Formula	System	Functional	Remark	D_0 [eV]
gas-phase dissociation GaH3(NHMe2) → GaH2(NHMe2) + H	-	B2GP-PLYP-D3(BJ)//ωB97X-D3(BJ)	not checked against measurements	3.50
reaction SbFBr2(g) → SbBr2(g) + F(g)	-	r2SCAN-D4//ωB97X-D3(BJ)	not checked against measurements	4.54
the gas-phase dissociation GaH3(OMe2) → GaH2(OMe2) + H	-	B2GP-PLYP-D3(BJ)//ωB97X-D3(BJ)	not checked against measurements	3.46
gas-phase dissociation B(allyl)Cl2 → B(allyl)Cl + Cl	-	PBE0-D3(BJ)//ωB97X-D3(BJ)	not checked against measurements	4.33
gas-phase dissociation HfCpF3 → HfF3 + Cp	-	ωB97M-V//ωB97X-D3(BJ)	not checked against measurements	4.43
gas-phase dissociation Mg(tBu)Cl → Mg(tBu) + Cl	-	PBE0-D3(BJ)//ωB97X-D3(BJ)	not checked against measurements	4.64
gas-phase dissociation SiEt(NMe2)2 → Si(NMe2)2 + C2H5	-	B2GP-PLYP-D3(BJ)//ωB97X-D3(BJ)	not checked against measurements	1.56
gas-phase dissociation GeMe2(OMe)2 → GeMe2(OMe) + OCH3	-	ωB97M-V//ωB97X-D3(BJ)	not checked against measurements	4.00
gas-phase dissociation ZnCl(NMe2) → ZnCl + NMe2	-	CCSD(T)//ωB97X-D3(BJ)	not checked against measurements	3.09
reaction IrF(CO)(g) → IrF(g) + CO(g)	-	CCSD(T)//ωB97X-D3(BJ)	not checked against measurements; includes a large, rough spin-orbit shift	2.76
the gas-phase dissociation GeH2MeCl → GeH2Cl + CH3	-	B2GP-PLYP-D3(BJ)//ωB97X-D3(BJ)	not checked against measurements	3.35
reaction SnClI(g) → SnCl(g) + I(g)	-	B2GP-PLYP-D3(BJ)//ωB97X-D3(BJ)	not checked against measurements	2.77
gas-phase dissociation HfCpF2 → HfCpF + F	-	CCSD(T)//ωB97X-D3(BJ)	not checked against measurements	6.77
reaction SiCl(OH)(g) → SiCl(g) + OH(g)	-	r2SCAN-D4//ωB97X-D3(BJ)	not checked against measurements	5.15
reaction CFCl2Br(g) → CFCl2(g) + Br(g)	-	r2SCAN-D4//ωB97X-D3(BJ)	not checked against measurements	2.39
reaction VO(NH2)2(g) → VO(NH2)(g) + NH2(g)	-	ωB97M-V//ωB97X-D3(BJ)	not checked against measurements; unsure, as CCSD(T) disagrees	3.96
the gas-phase dissociation SiH(SH) → Si(SH) + H	-	ωB97M-V//ωB97X-D3(BJ)	not checked against measurements	3.23
reaction TaCl4I(g) → TaCl3I(g) + Cl(g)	-	r2SCAN-D4//ωB97X-D3(BJ)	not checked against measurements	3.72
reaction IrS(g) → Ir(g) + S(g)	-	r2SCAN-D4//ωB97X-D3(BJ)	not checked against measurements; includes a large, rough spin-orbit shift	4.62
reaction SiF(NH2)(g) → SiF(g) + NH2(g)	-	PBE0-D3(BJ)//ωB97X-D3(BJ)	not checked against measurements	4.51
gas-phase dissociation Ga(hfac) → Ga + hfac	hfac: hexafluoroacetylacetonato	B2GP-PLYP-D3(BJ)//ωB97X-D3(BJ)	not checked against measurements	4.83
reaction Mo(C2H4)(CO)3(g) → Mo(C2H4)(CO)2(g) + CO(g)	-	B2GP-PLYP-D3(BJ)//ωB97X-D3(BJ)	not checked against measurements	2.01
the gas-phase dissociation Si(OEt)4 → Si(OEt)3 + OEt	-	B2GP-PLYP-D3(BJ)//ωB97X-D3(BJ)	not checked against measurements; a structure keeps a stray imaginary mode	5.31
the gas-phase dissociation CrO2F → CrOF + O	-	B2GP-PLYP-D3(BJ)//ωB97X-D3(BJ)	not checked against measurements; spin-contaminated	3.65
the gas-phase dissociation Ga(OAc) → Ga + OAc	-	B2GP-PLYP-D3(BJ)//ωB97X-D3(BJ)	not checked against measurements	4.72
the gas-phase dissociation AlH(OiPr) → Al(OiPr) + H	-	r2SCAN-D4//ωB97X-D3(BJ)	not checked against measurements	1.66
gas-phase dissociation GaMe(SiMe3) → Ga(SiMe3) + CH3	-	PBE0-D3(BJ)//ωB97X-D3(BJ)	not checked against measurements	1.86
the gas-phase dissociation BHCl2 → BCl2 + H	-	r2SCAN-D4//ωB97X-D3(BJ)	not checked against measurements	4.21
the gas-phase dissociation RuH(CO) → RuH + CO	-	PBE0-D3(BJ)//ωB97X-D3(BJ)	not checked against measurements	2.27
Se–NH2 bond cleavage in gas-phase Se(NH2)	-	CCSD(T)//ωB97X-D3(BJ)	not checked against measurements	2.65
gas-phase dissociation Rh(Me-amd)(CO) → Rh(Me-amd) + CO	Me-amd: N,N'-dimethylacetamidinato	r2SCAN-D4//ωB97X-D3(BJ)	not checked against measurements; a ground state's spin is unsure	2.85
gas-phase dissociation BF3(NHMe2) → BF3 + HNMe2	-	B2GP-PLYP-D3(BJ)//ωB97X-D3(BJ)	not checked against measurements	1.17